First-principles data

At the r2SCAN level, MnGeOTe (space group P2_1/m, monoclinic) shows a Néel temperature of 252 K, a magnon bandwidth of 47 meV, a spin-wave velocity vsw (maximum) of 23 km s⁻¹ and a minimum magnon velocity v_min of 6.4 km s⁻¹.

According to r2SCAN+rVV10, C13H16I2N4O (space group P-1, triclinic) has a splitting of the top two valence bands of 0.02 eV.

According to r2SCAN, Sc2MgSn (space group P4/mmm, tetragonal) has a log-log slope of magnetic moment versus volume of 0.62 and a bulk modulus of 66.2 GPa.

According to r2SCAN, Ca2Pt3InAl4 (space group P-4m2, tetragonal) has a heat of formation of -0.90 eV per atom.

According to r2SCAN, La3Pd2Pt2Ge4 (space group Immm, orthorhombic) has a density of states at the Fermi level with spin-orbit coupling of 0.62 per eV per atom.

According to r2SCAN, Ca2HfNbN4 (space group P2/m, monoclinic) has an average Bader charge of Ca of 1.39 e, an average Bader charge of Hf of 2.31 e, an average Bader charge of Nb of 2.21 e and an average Bader charge of N of -1.83 e.

At the r2SCAN level, Zr2N (space group R-3m, rhombohedral) shows a plasma frequency ωp of 3.51 eV, a r.m.s. Fermi speed of 4.80 ×10⁵ m/s, a resistivity–mean free path product (ρλ) of 20.2 ×10⁻¹⁶ Ω m², a smallest principal plasma frequency of 2.25 eV, a maximum plasma frequency of 4.00 eV and a resistivity × MFP along the best axis of 15.9 ×10⁻¹⁶ Ω m².

At the r2SCAN level, Sr3V2S8 (space group R-3m, rhombohedral) shows a shear modulus of 12.1 GPa, a Young's modulus E of 33.4 GPa, a Poisson's ratio of 0.38, a calculated density of 3.25 g/cm^3, a bulk modulus of 43.4 GPa and a universal anisotropy of 1.6.

According to HSE06, FrRbAt2O6 (space group Pm, monoclinic) has a calculated bandgap of 2.99 eV.

According to r2SCAN+rVV10, NaTl2GaBr4 (space group P2/m) has a mean atomic volume of 31.7 Å³ per atom.

At the r2SCAN level, YMgZn (space group P-62m, hexagonal) shows a mean Y Bader volume of 18.9 Å³, a mean Mg Bader volume of 9.5 Å³ and a mean Zn Bader volume of 39.5 Å³.

At the r2SCAN level, Cs2Sn(IO3)6 (space group R-3, rhombohedral) shows a shear modulus of 19.5 GPa, a Young's modulus E of 46.5 GPa, a Poisson's ratio of 0.19, a calculated density of 5.05 g/cm^3, a bulk modulus of 25.0 GPa and a universal anisotropy of 0.38.

At the r2SCAN level, Fe7C3 (space group Pnma, orthorhombic) shows a mean Fe Bader volume of 9.3 Å³ and a mean C Bader volume of 8.7 Å³.

At the r2SCAN level, Mg6Rh2Cu (space group P-3m1) shows a volume-normalized absorption cross section of a small nanosphere in water (400–700 nm) of 21 μm²/μm³ and a volume-normalized absorption cross section of a small nanosphere in water (700–1350 nm) of 6.2 μm²/μm³.

According to HSE06, SrHg2CdF8 (space group I-4m2) has a calculated minimum direct energy gap of 4.02 eV, a calculated electronic band gap Eg with SOC included of 3.87 eV and a calculated SOC-corrected minimum direct gap of 3.87 eV.

At the r2SCAN+U shifted to the HSE06 gap level, Ba2FeNbO6 (barium ferroniobate) (space group P6_3/mmc, hexagonal) shows a static refractive index n(0) of 2.18, an optical dielectric constant of 4.74, a refractive index at a wavelength of 589 nm of 2.25, a long-wavelength Δn of 0.020, a birefringence (λ = 589 nm) of 0.029 and a constringence of 20.

At the r2SCAN+U level, Ba2CaCuV2F14 (space group C2/c) shows a ΔE_hull of 0.0 meV per atom and a calculated density of 4.52 g/cm^3.

According to r2SCAN, Mg4Pd3 (space group R-3, rhombohedral) has an average Bader charge of Mg of 1.54 e and an average Bader charge of Pd of -2.06 e.

According to r2SCAN+rVV10, Mn2Se3 (space group R-3m, rhombohedral) has a D(EF) of 0.23 per eV per atom.

According to r2SCAN, NaCuF2 (space group R-3m) has a heat of formation of -2.10 eV per atom.

According to r2SCAN, La4Rh (space group Pm, monoclinic) has a ρλ along the worst axis of 38.2 ×10⁻¹⁶ Ω m² and a degree of transport spin polarisation of 3 %.

At the r2SCAN level, CeCuOSe (space group P4/nmm, tetragonal) shows an effective density of states in the valence band at room temperature of 5.7e+20 cm⁻³, an E(VB) − E(VB−1) in the spin channel of the valence-band maximum of 0.03 eV and a separation of the valence-band edges of the two spin channels of 1.03 eV.

According to r2SCAN+U, BaCoPuO6 (space group P-31c, trigonal) has a heat of formation of -2.33 eV per atom.

At the r2SCAN level, Hf3ZnN (space group Cmcm, orthorhombic) shows a volume-normalized absorption cross section of a small nanosphere in water (400–700 nm) of 17 μm²/μm³ and a volume-normalized absorption cross section of a small nanosphere in water (700–1350 nm) of 6.7 μm²/μm³.

At the r2SCAN+rVV10 level, KLiY2Te4 (space group Cmcm, orthorhombic) shows a mean atomic volume of 31.8 Å³ per atom.

At the r2SCAN level, Ca3Au2Ga4 (space group C2/m, monoclinic) shows a density of states at the Fermi level with spin-orbit coupling of 0.41 per eV per atom.

At the r2SCAN+rVV10 level, CuHgTeCl (space group Pbam, orthorhombic) shows a number of 3d electrons per copper atom in filled states of 9.8, an occupied Cu 3d band center relative to the valence band maximum of -1.98 eV, a number of 5d electrons per mercury atom in filled states of 9.9, an occupied Hg 5d band center relative to the valence band maximum of -7.17 eV, a number of 5s electrons per tellurium atom in filled states of 1.8 and an occupied Te 5s band center relative to the valence band maximum of -12.03 eV.

According to r2SCAN shifted to the HSE06 gap+SOC, CsCaI2Cl (space group P4/mmm) has a no(589 nm) of 1.85 and a refractive index for 589 nm light polarised parallel to the c-axis of 1.79.

At the r2SCAN level, Zr3PtAl3 (space group Cmcm, orthorhombic) shows a free-carrier plasma energy without interband screening of 3.71 eV, a lowest bare plasma energy over all polarisations of 2.07 eV, an energy of the lowest plasmon mode of 16.86 eV, a plasmonic FOM (−Re ε/Im ε) at 633 nm of 0.01, a total solar absorptance of an opaque surface of 44 % and a visible light transmission (VLT) through a 10 nm film of 29 %.

At the r2SCAN level, ScRuRhGa (space group F-43m) shows a Sc 3d partial density of states at the Fermi level per eV per Sc atom of 0.44, a Ru 4d partial density of states at the Fermi level per eV per Ru atom of 0.92, a Rh 4d partial density of states at the Fermi level per eV per Rh atom of 0.38, a Ga 4s partial density of states at the Fermi level per eV per Ga atom of 0.12 and a Ga 4p partial density of states at the Fermi level per eV per Ga atom of 0.41.

According to r2SCAN, KTl2PaF8 (space group I-4m2, tetragonal) has a first-neighbor distance r(Pa–F) of 2.22 Å, a first-neighbor distance r(K–F) of 2.76 Å and a first-neighbor distance r(Tl–F) of 2.79 Å.

According to r2SCAN, Mg2IrPt (space group P4/mmm, tetragonal) has a free-carrier plasma energy without interband screening of 6.29 eV, a lowest bare plasma energy over all polarisations of 5.88 eV, an energy of the lowest plasmon mode of 16.41 eV, a plasmonic FOM (−Re ε/Im ε) at 633 nm of 0.73, a total solar absorptance of an opaque surface of 29 % and a visible light transmission (VLT) through a 10 nm film of 28 %.